Computed values

monoclinic hafnium dioxide, F–N complex ($\mathrm{F_{O}}$–$\mathrm{N_{O}}$), charge -1, spin 1/2, on the O site with 4 Hf at a mean 2.20 Å and the O site with 3 Hf at a mean 2.08 Å, about C1 symmetry | DD-PBE0 on HSE06 geometries | summed spin population Σρ(F) 0.01 electrons | summed spin population Σρ(Hf) 0.63 electrons | summed spin population Σρ(N) 0.00 electrons | summed spin population Σρ(O) 0.35 electrons
OH-terminated amorphous SiO$_{2}$ (4.1 OH nm⁻²), reaction Mo(CO)6 → Mo(CO)5* + CO at a full inhibitor layer of butyl(dimethylamino)dimethylsilane (bound by SiMe2(nBu)(NMe2) + H* → SiC6H15* + C2H7N; 2.1 per nm²), 1.45 nm² cell, gas at 10 Pa | transition-state theory on rev-vdW-DF2//r2SCAN+rVV10 (remark: not checked against measurements; one patch of a glass that a learned potential made; the slab has a lower form; with estimated vibrations) | log10 of the net rate per site in s⁻¹ at 150 °C, for this reaction in the absence of competing ones -17.8 | log10 of the net rate per site in s⁻¹ at 250 °C, for this reaction in the absence of competing ones -14.5 | log10 of the net rate per site in s⁻¹ at 350 °C, for this reaction in the absence of competing ones -12.2
low-density a-InGaZnO$_{4}$ model with ρ = 5.24 g·cm⁻³, Zn atom (bonded to 4 O at 1.94 to 2.10 Å) (the lower in coupling of 2 such), defect-free, quenched sample 6 | r2SCAN with semicore states (remark: such values missed their lab check; a learned potential made the glass; the sign means little, as η is near 1) | electric quadrupole interaction constant C_Q(⁶⁷Zn) 17.8 MHz
a free-standing (001) film of 5 cation layers cut from θ (C2/m) Al2O3, indexed on a 11.8 × 2.9 × 5.6 Å cell, bare | r2SCAN+rVV10 (remark: not checked against measurements; the k-mesh can miss a band edge) | E$_{EA}$ from the bulk CB edge on the high-vacuum-level side of the film 2.99 eV | E$_{ea}$ relative to the bulk conduction-band edge (face with the lower vacuum energy) 2.65 eV
the reaction MoHOCl3* → MoOCl3* + H* on Mo(110) | RPBE//rev-vdW-DF2 (remark: only an estimate, as no saddle converged) | reaction barrier measured from the adsorbed reactant 0.41 eV
Si(100)-(2×1), with one H on each dimer atom, etch step (*Si)2(*SiH)Si(OH) + H2O(g) + H2O(g) → (*Si)2Si(OH)2 + *SiH2 + H2O(g) (H2O breaking the Si-Si dimer bond, with a second H2O as the proton's relay), 1.18 nm² cell | transition-state theory on rev-vdW-DF2//r2SCAN+rVV10 (remark: r2SCAN+rVV10 missed its lab check on barriers) | log10(k/s⁻¹) from the adsorbed state at 25 °C -8.4 | log10(k/s⁻¹) from the adsorbed state at 250 °C -0.1 | log10(k/s⁻¹) from the adsorbed state at 600 °C 4.3
reaction 1/2 [CoCl2]2(g) + 3 SiH4(g) → CoSi2(s) + SiCl2(g) + 6 H2(g) | ωB97M(2) with measured sublimation enthalpies and rev-vdW-DF2's formation energy of the solid (remark: the same calculation in ωB97M-V missed its lab check) | ΔH_298K for the reaction -1.96 eV
interstitial-type O defect near the boundary of non-crystalline Al$_{2}$O$_{3}$ on non-crystalline InGaZnO$_{4}$, 1.5 Å into the amorphous InGaZnO4 from interface 1, bonded to 1 O at charge +2, bonded to 1 Al + 1 Ga at charge -2, Fermi level at the VBM of amorphous InGaZnO4, against O2 molecules | r²SCAN (remark: one site in one model; includes a wider rearrangement of the stack; the defect moves or rebonds away from this site; not converged with the cell's size; its depth differs with its charge; not checked against measurements) | defect formation energy in charge state -2 1.63 eV
Ru(0001) slab with an ordered (2×2) overlayer of O adatoms in threefold hcp positions (¼ monolayer), Cl atom (bonded to Mo, and to 2 Ru of the surface) of intact adsorbed MoOCl4, coverage 0.99 per nm² | RPBE ΔSCF on r2SCAN+rVV10 geometries (remark: its lab check passed, but had no case like this; at best metastable, as a reacted form is lower) | Cl 2p3/2 BE (vs. E$_{F}$, one-point calibration to experiment) 198.84 eV